DFT results

Q: What does transition-state theory on optB88-vdW//r²SCAN+rVV10 (no better than guessing on published processes) give for the initial uptake of isopropoxodimethylaluminium after the inhibitor aniline (100 Pa; a full layer wherever it stays) on bare W(110) versus amorphous SiO2 with 4.1 OH per nm² (precursor at 10 Pa) (remark: r2SCAN+rVV10 missed its lab check on sticking probabilities; first steps on ideal surfaces, not a film's selectivity; one patch of a glass that a learned potential made; the limits are for a further step that takes 1 s or no time; the reference surface relaxed to a lower form; the slab has a lower form; this approach missed its lab check on selectivity; uptake on SiO2 may be too high; uptake on W(110) is rough)?
A: The lower bound on log10 of the ratio of uptake rates, W(110) to SiO₂, at 150 °C is -1.5, the lower bound on log10 of the ratio of uptake rates, W(110) to SiO₂, at 250 °C is -5.1, the lower bound on log10 of the ratio of uptake rates, W(110) to SiO₂, at 350 °C is -7.4, the upper limit of the common logarithm of the uptake rate on W(110) divided by that on SiO₂, 150 °C is 0.0, the upper limit of the common logarithm of the uptake rate on W(110) divided by that on SiO₂, 250 °C is 0.0 and the upper limit of the common logarithm of the uptake rate on W(110) divided by that on SiO₂, 350 °C is 0.0.